According to HSE06 hybrid DFT, Zn on the Al site adjacent to interstitial H in w-AlN (charge -1, spin 1/2, about Cs symmetry, nucleus: Al with 4 N at 1.88 to 1.91 Å and 1 H at 1.96 Å, 1.96 Å from the atom with the most spin, mean of 2 alike) (remark: this charge is never the stable one) has a ²⁷Al quadrupolar coupling constant of -1.96 MHz, an EFG asymmetry parameter η of 0.28, a spin density integrated over the atom's Voronoi cell of 0.004 electrons, a net s-electron spin within the atom's projector augmented-wave sphere of -0.002 electrons, a p-projected spin magnetization within the atom's PAW sphere of -0.002 electrons and a d-orbital spin population in the atom's PAW sphere of 0.007 electrons.
According to HSE06 hybrid DFT, Ga on the Al site adjacent to a missing O atom in theta-Al2O3 (charge +1, spin 1/2, on the Al site with 4 O at a mean 1.77 Å and the O site with 3 Al at a mean 1.83 Å, about Cs symmetry, nucleus: Al with 5 O at 1.83 to 1.96 Å, 3.36 Å from the atom with the most spin, mean of 2 alike) (remark: this charge is never the stable one) has a ²⁷Al quadrupolar coupling constant of 8.35 MHz, an EFG asymmetry parameter η of 0.43, a spin density integrated over the atom's Voronoi cell of 0.076 electrons, a net s-electron spin within the atom's projector augmented-wave sphere of 0.002 electrons, a p-projected spin magnetization within the atom's PAW sphere of 0.006 electrons and a d-orbital spin population in the atom's PAW sphere of 0.004 electrons.